## Mg4NiZn in Fmmm, orthorhombic, Ga incorporated on the Zn sublattice, 1 in 4
r²SCAN+SOC results
density of states within about 0.4 eV of the Fermi level: 0.382 states/eV per atom

## Au2CuTa in P4/mmm, tetragonal
EAM (force field) results
remark: doubtful: it relaxed to a cell whose proportions differ from the given one's by over 8%
lowest optical phonon at the zone centre (negative if imaginary): 75.77 cm⁻¹

## CdP2Si chalcopyrite, Cr incorporated on the Cd sublattice, 1 in 10
B3LYP results
theoretical widest gap near the Fermi level: 2.145 eV
theoretical gap between filled and empty levels: 2.145 eV
net spin moment of the cell: 4 μB
largest spin moment on one atom: 3.555 μB
measured: CdP2Si (chalcopyrite, I-42d): band gap = 2.21 eV (300 K, pseudodirect, undoped)

## RuNiGeSi in P21, (100) surface, 4.6 Å film
PBEsol results
surface energy: 2.2 J/m2

## RuCo2Al in Fm-3m, (110) surface, 6.1 Å film
r2SCAN results
net magnetic moment: 1.2 μB/atom

## BeGeP4SnZn in I-4, tetragonal
HSE06 results
theoretical band gap: 1.7 eV

## Cr5Co in Cmmm, (100) surface, 7.9 Å film
r2SCAN results
remark: doubtful
net magnetic moment: 0.6 μB/atom

## Li2N2U in P-3m1, trigonal, neutral U vacancy, 30-atom cell, from the pure elements
SCAN+rVV10 results
remark: doubtful: it includes the strain energy of another functional's geometry
formation energy: 0.0 eV

## Nb4Ru5Zn in P4/mmm, tetragonal, neutral Zn vacancy, 40-atom cell, from the pure elements
r2SCAN results
formation energy: 1.8 eV

## ε-InSe in P-6m2, hexagonal, Au incorporated on the Se sublattice (site 1 of 2), 1 in 16
HSE06+D3(BJ) results
remark: doubtful: it includes the strain energy of another functional's geometry
substitution energy: 2.6 eV

## Mg3Nb2O8 in C2/m, monoclinic, F incorporated on the O sublattice (next to 1 Nb), 1 in 16
DSH results
remark: doubtful
theoretical widest gap near the Fermi level: 4.049 eV

## CoPt3Ni4 in P4/mmm
PBEsol+DMFT results
largest lasting moment of a d shell in the paramagnet: 1.561 μB
largest instantaneous moment of a d shell: 1.862 μB

## I2In in Pnna, orthorhombic
SG4 results
remark: doubtful: it includes the strain energy of another functional's geometry
formation energy: -0.6 eV/atom

## As3CS3Sc8 in R-3m, rhombohedral
vdW-DF2 results
density of states within about 0.4 eV of the Fermi level: 0.562 states/eV per atom

## Sb4Sc5Se in Immm, orthorhombic, neutral antisite Se on the Sb sublattice (site 2 of 2), 30-atom cell, from the pure elements
LDA results
remark: doubtful: it includes the strain energy of another functional's geometry
formation energy: -1.1 eV

## Ge2ScY in Pmc21, orthorhombic, (010) face, 11.1 Å film
HSE06 results
theoretical band gap: 0.0 eV